Within r2SCAN+U, Sr16V7SiO32 in P-1 is found to have an atomic volume of 13 Å³ per atom.